First-principles data

## monoclinic InGaZnO4 (IGZO) [P2/m, no. 10], W dopant on an In site (WIn), cation-ordered structure, In site coordinated by 6 O, average distance 2.19 Å, total magnetic moment 0 μB for q = +3 and 1 μB for q = +2
HISS results
remark: such values missed their lab check
vertical emission energy for radiative electron capture at charge state +3: 0.31 eV
E_opt (vertical), electron photoionization to the conduction band from charge +2: 2.84 eV
vertical PL energy, valence band hole captured by the defect at q = +2: 1.20 eV
vertical absorption energy for exciting a valence band electron to the defect at charge +3: 3.73 eV

## double Se vacancy on adjacent sites of the same plane in free-standing monolayer 1T-SnSe2
rev-vdW-DF2 results
remark: depends on the cell's size; such values missed their lab check
(0/+1) thermodynamic transition level above the valence band edge: 0.36 eV
(0/+1) thermodynamic transition level below the conduction band edge: 0.36 eV
absolute (+1/0) transition level (vacuum level = 0): -5.82 eV

## amorphous indium gallium zinc oxide with an atomic ratio of In:Ga:Zn = 1:1:4, Zn atom (with a share of the trapped electrons; neighbours O at 2.04, 2.11, 2.29 and 2.44 Å; nearest metal Ga at 2.44 Å; 5.19 Å from the defect) at an O vacancy holding one H (charge -1; as H on metal; the missing O was bonded to 2 Ga and 1 Zn; nearest metals Ga at 1.8 Å, Zn at 1.9 Å, Ga at 2.7 Å, Ga at 3.1 Å and Ga at 3.4 Å)
r2SCAN results
remark: such values missed their lab check; a learned potential made the glass; it may ionize in a larger cell; metals trap two of the electrons, and in HSE06 such forms are almost never as stable as charge +1; the sign means little, as η is near 1
zinc-67 quadrupolar coupling C_Q: -16.4 MHz
quadrupolar asymmetry: 0.92

## amorphous indium zinc oxide with an atomic In:Zn ratio of 1:5, O atom (bonded to 1 In and 3 Zn; 2.83 Å from the defect) at an O vacancy (charge +2; the missing O was bonded to 4 Zn; nearest metals Zn at 1.7 Å, Zn at 2.1 Å, Zn at 2.9 Å, Zn at 2.9 Å and Zn at 3.0 Å)
LAK on r²SCAN geometries results
remark: such values missed their lab check; a learned potential made the glass
¹⁷O quadrupole coupling constant (C_Q): 3.92 MHz

## electron-induced dipolar dissociation of gaseous MoO2Br2 into Br⁻ and MoO2Br⁺
ωB97M-V//ωB97X-D3(BJ) results
remark: not checked against measurements
thermochemical threshold at 0 K: 9.48 eV

## amorphous Si3N4 with 4.3 NH2 and 4.3 NH per 100 Å² of surface, reaction [C5H9O2]* + HfCl4 → Cl* + [C5H9O2]HfCl3 at a full inhibitor layer of pivalic acid (bound by tBuCOOH + NH2* → C5H9O2* + NH3; 3.4 per nm²), less one molecule per cell,, 1.16 nm² supercell
HSE06-D3(BJ)//r²SCAN+rVV10 results
remark: not checked against measurements; an unconfirmed saddle; its edge-sharing tetrahedra may be unusually reactive; one patch of a glass that a learned potential made; the slab has a lower form
E_TS − E(separated reactants): 0.50 eV
activation barrier from the adsorbed state: 1.97 eV

## the gas-phase dissociative ionization e⁻ + HfCpF → HfF + Cp⁺ + 2 e⁻
r²SCAN-D4//ωB97X-D3(BJ) results
remark: not checked against measurements
thermochemical threshold at 0 K: 12.57 eV

## bare RuAl(110), surface Ru atom (bonded to H, 6 Al and 4 Ru, and to C of the adsorbate; 0.1 Å above the adsorbate-free surface's top heavy atom) beside reacted HCOOH (split into CHO2 (on Al and Ru) and H (on Ru)), coverage 1.00 per nm²
PBEsol ΔSCF on r²SCAN+rVV10 geometries results
remark: its lab check passed, but had no case like this; its calibration, in a metal, may not carry over; other products may be lower
Ru 3d5/2 binding energy (referenced to the Fermi level, calibrated to one measured line): 279.13 eV

## HCl* dissociation into Cl* and H* on N-precovered, Si-terminated tetragonal MoSi2(112) (9.7 N/nm²), surface cell area 1.24 nm²
harmonic transition-state theory on optB88-vdW//rev-vdW-DF2 results
remark: the same calculation in rev-vdW-DF2 missed its lab check on clean surfaces' barriers; the layer has a lower arrangement that the search missed; the barrier may be too high, as the path starts above the reactants' lowest state; the surface itself rearranges; may include a further rebuilding of the surface
log₁₀ of the reaction probability per gas-surface collision at 300 °C, without blocking by the layer: -2.4

## gas-phase reaction GaH2(NHMe) → GaH3 + HN=CH2
CCSD(T)//PBE0-D3(BJ) results
remark: not checked against measurements
enthalpy of activation at 298 K (one step): 161.8 kJ mol⁻¹

## wurtzite zinc oxide [P6_3mc, no. 186], Cd dopant on a Zn site (CdZn), neutral charge state
r²SCAN + T-matrix results
remark: not checked against measurements
phonon frequency at the scattering resonance: 2.1 THz

## substitutional Si atom in the top layer of Ta(110)
rev-vdW-DF2 results
remark: this method missed its lab check on pure metals
substitution energy of Si for Ta relative to bulk Si and bulk Ta: -1.11 eV
segregation energy ΔE_seg referenced to a like site 4.6 Å beneath the surface (negative values favour this site): -0.57 eV

## p(2×2) asymmetric-dimer reconstruction of clean Si(100), C atom (bonded to 2 H, N and C) of intact adsorbed HNEtMe, coverage = 0.85/nm2
HSE06 ΔSCF on r²SCAN+rVV10 geometries results
C 1s binding energy (referenced to the vacuum level of the adsorbate-free surface, calibrated to one measured line): 291.51 eV

## glassy CaMgSi2O6, reaction Si-O + H2O → Si-OH + H-O of one molecule with one Si-O bond, at one 1.62 Å bond picked as typical, with the attacked Si bonded to 4 O, and the leaving O to 1 Si and 2 Ca at angles of 94° and 108° to the bond, at the transition state
r²SCAN+rVV10 results
remark: a learned potential made the glass; other bonds change too; the highest of 2 saddles; a higher saddle may lie on the way
wavenumber of the imaginary mode with the remaining glass immobilised: 767 cm-1
Si–O distance for the scissile bond (attacked to departing atom): 1.70 Å
distance between the attacked Si and the O of the molecule: 2.24 Å
internuclear distance r from the transferred H to the O of the attacking molecule: 1.37 Å
O···H distance (leaving atom to transferred atom): 1.12 Å

## solid MgF2 [P42/mnm], etch reaction MgF2(s) + CO(g) → MgF2(CO)(g)
ωB97M-V//r²SCAN+rVV10 results
remark: only r2SCAN+rVV10 has a lab check's verdict
overall reaction energy, normalized per atom removed: 3.77 eV

## Ir6 cluster on W(110), lowest total energy among the structures sampled, no cluster-surface reaction
RPBE results
remark: the same calculation in r2SCAN+rVV10 missed its lab check
E_b/n relative to isolated adatoms (positive = attractive): 0.16 eV
energy to remove one atom from the cluster as an isolated adatom: 0.19 eV
energy per metal atom referenced to the bulk phase of the metal: -0.63 eV
E_bind per atom, free-atom reference (positive = stable): 7.16 eV
E_frag (4 + 2 atoms, fragments adsorbed): 0.56 eV
E_frag (3 + 3 atoms, fragments adsorbed): 0.63 eV